With HSE, we obtain for Cl4 Co1 Fe1 (space group P-42c, #112) a largest sphere-integrated Fe moment magnitude of 3.49 μ_B and a largest sphere-integrated Co moment magnitude of 2.59 μ_B.
With r²SCAN, we obtain for Cu1 Mg1 Rh1 Sc1 (space group F-43m, #216) a free-carrier plasma frequency of 5.78 eV, a square root of the mean-square Fermi velocity of 5.44 ×10⁵ m/s and a ρ0λ product of 8.94 ×10⁻¹⁶ Ω m².
With r2SCAN+rVV10, we obtain for C18H13NO4 (space group P-1) an energy above hull (E_hull) of 229 meV/atom, an E_coh of 5.33 eV atom⁻¹ and a mass density of 1.54 g/cm³.
Calculations on Hf1 Zn4 Zr5 (space group P4/mmm, #123) with r²SCAN yield a calculated bandgap of 0.00 eV.
With r²SCAN, we obtain for Cu1 Sb2 Ti6 (space group P-62m, #189) an electronic density of states at the Fermi level N(EF) of 0.75 per eV per atom.
With r²SCAN, we obtain for Ba1 F9 Rb3 Zn2 (space group P-3m1, #164) an electron occupation of the 2p subshell per fluorine atom of 5.8 and an occupied F 2p band centre relative to the VBM of -2.10 eV.
Calculations on As2 Se1 Te3 Y6 (space group C2/m, #12) with r2SCAN+rVV10 yield an elastic stiffness constant C46 of -10.6 GPa.
Calculations on Hf1 La2 P4 Zr1 (space group P2/m, #10) with r²SCAN yield an unscreened Drude plasma frequency ħω_p of 4.53 eV, a minimum unscreened plasma energy over polarizations of 4.35 eV, a lowest plasmon energy ħω_pl of 16.32 eV, a solar-weighted absorptance of an optically thick sample of 57 %, a luminous transmittance T_lum for a 10 nm thin film of 40 % and a hyperbolic window width of 0.00 eV.
Calculations on Ba4 F10 Na1 (space group C2/m, #12) with r²SCAN yield an electron effective mass for density of states calculations of 2.6 m0, a Nc at room temperature of 1.1e+20 cm⁻³, a hole effective mass of 15 m0, a hole DOS effective mass of 31 m0, a valence-band effective DOS at room temperature of 4.2e+21 cm⁻³ and an energy offset ΔE to the next same-spin valence band of 0.00 eV.
With r²SCAN, we obtain for Co1 Ga2 Ru1 (space group P4/mmm, #123) an electron occupation of the 4p subshell per gallium atom of 2.2 and an occupied Ga 4p band centre relative to EF of -4.29 eV.
Calculations on Ge2 Pt1 Y1 (space group Immm, #71) with r²SCAN yield a mean net atomic charge of Y from Bader analysis of 1.75 e, a mean net atomic charge of Pt from Bader analysis of -1.39 e and a mean net atomic charge of Ge from Bader analysis of -0.18 e.
Calculations on Zn3(AsO4)2 (space group P21/c) with r²SCAN yield an effective hole mass parallel to b of 1.4 m0, a m* of holes at 2° from the c-axis of 2.3 m0 and a hole effective mass mh* at 2° from the (100) normal of 11 m0.
Calculations on Au1 La1 Mg1 Sn1 (space group F-43m, #216) with r²SCAN yield a La 5d contribution to N(EF) in states per eV per La atom of 0.19, a La 4f contribution to N(EF) in states per eV per La atom of 0.071, an Au 5d contribution to N(EF) in states per eV per Au atom of 0.020, a Sn 5s contribution to N(EF) in states per eV per Sn atom of 0.018 and a Sn 5p contribution to N(EF) in states per eV per Sn atom of 0.16.
Calculations on ZnMnScS4 (space group Imma) with r²SCAN yield a mean Zn Bader volume of 13.5 Å3, a mean Mn Bader volume of 10.2 Å3, a mean Sc Bader volume of 9.8 Å3 and a mean S Bader volume of 25.8 Å3.
With r²SCAN, we obtain for Sc4RhPd2Ag (space group R-3m) a Vzz at the Rh nucleus of 2.13 ×10²¹ V/m², an electric field gradient asymmetry η at the rhodium nucleus of 0.00, a Vzz at the Pd nucleus of -1.24 ×10²¹ V/m², an electric field gradient asymmetry η at the palladium nucleus of 0.00, a Pd quadrupolar coupling constant CQ (absolute value) of 19.8 MHz and a highest Pd NQR frequency of 5.93 MHz.
Calculations on Mg3Cu4Ga2 (space group C2/m) with r²SCAN yield a L* value of 88, an a* of 1, a b* of 14 and a CIE 1976 a,b chroma of 14.